DFT results

| formula | symmetry | case | functional | remark | result |
|---|---|---|---|---|---|
| NbAl3 | I4/mmm | interstitial Cl, another low site, Cl next to 5 Al and 1 Nb, host Al displaced off the lattice sites, 1.43 Å from the nearest ideal Al site | r²SCAN | not checked against measurements | ΔE without ZPE vs. the lowest-energy r2SCAN site (Cl next to 5 Al and 1 Nb) 0.00 eV |
| ZrSi2 | Cmcm | interstitial Ar, another low site, Ar takes a site of Si and pushes that atom out, Ar next to 2 Zr and 7 Si, host Si displaced off the lattice sites, 0.66 Å from the nearest ideal Si site | PBEsol on rescaled r2SCAN geometries | not checked against measurements | energy above the r2SCAN ground-state configuration (Ar coordinated by 2 Zr and 7 Si, host Si displaced from its lattice position, ZPE not included) 0.01 eV |
| tetragonal molybdenum disilicide | I4/mmm | interstitial Cl atom, alternative low-energy site, Cl kicks out a host Si atom and occupies its site, coordinated by 5 Mo and 5 Si, 0.22 Å from the nearest ideal Si position, with host Si displaced off-lattice | PBEsol on rescaled r2SCAN geometries | not checked against measurements | ΔE without ZPE vs. the lowest-energy r2SCAN site (Cl next to 2 Mo and 6 Si) 0.48 eV |
| Ta2N | P-31m | interstitial B, another low site, B next to 6 Ta and 1 N, host N displaced off the lattice sites, 2.09 Å from the nearest ideal Ta site | PBEsol on rescaled r2SCAN geometries | not checked against measurements; the lowest interstitial has a host atom off its site, which may take a high barrier to reach | energy relative to r2SCAN's most stable site (B next to 6 Ta, host N displaced off the lattice sites), without zero-point energy 0.06 eV |
| tetragonal dititanium nitride | P4₂/mnm | interstitial Ar atom, alternative low-energy configuration, Ar coordinated to 8 Ti and 4 N, 1.93 Å from the closest Ti site of the defect-free lattice | RPBE on rescaled r2SCAN geometries | not checked against measurements | ΔE without ZPE vs. the lowest-energy r2SCAN site (Ar next to 6 Ti and 6 N) -0.01 eV |
| cubic niobium monocarbide | Fm-3m | interstitial F atom, alternative low-energy site, F kicks out a host C atom and occupies its site, coordinated by 6 Nb and 4 C, 0.42 Å from the nearest ideal C position, with host C displaced off-lattice | r2SCAN+rVV10 on rescaled r2SCAN geometries | not checked against measurements | energy above the r2SCAN ground-state configuration (F coordinated by 6 Nb and 4 C, host C displaced from its lattice position, ZPE not included) 0.08 eV |
| cubic tungsten | Pm-3n | interstitial He atom, alternative low-energy site, He coordinated by 4 W, 1.79 Å from the nearest ideal W position | r²SCAN | not checked against measurements | energy above the r2SCAN ground-state configuration (He coordinated by 4 W, ZPE not included) 0.08 eV |